Simulation summary

Calculations on ScHf3Zr6 in C2/m with r²SCAN yield a field gradient Vzz (Sc) of 1.95 ×10²¹ V/m², a field gradient's asymmetry (Sc) of 0.44, a quadrupole coupling size (Sc) of 10.4 MHz and a highest NQR line (Sc) of 2.18 MHz.
With r²SCAN, we obtain for Pd2NbIn in P4/mmm an interband ε2 (3 eV) of 16 and an interband ε2 (5 eV) of 10.
With r2SCAN+rVV10, we obtain for CsYGe2Cl8 in P-1 an electron density of states mass of 1.9 m_e, an effective density of conduction states at 300 K of 6.6e+19 per cm³, a distance to the next conduction band of 0.37 eV, a hole mass of 3.6 m_e, a hole density of states mass of 5.5 m_e and an effective density of valence states at 300 K of 3.2e+20 per cm³.
Calculations on La3Ni2Si3 in Cmcm with r²SCAN yield a plasma frequency of 1.99 eV, a rms Fermi velocity of 2.56 ×10⁵ m/s, a resistivity times mean free path of 33.4 ×10⁻¹⁶ Ω m², a lowest plasma frequency of 1.56 eV, a highest plasma frequency of 2.55 eV and a resistivity times mean free path along best axis of 21.9 ×10⁻¹⁶ Ω m².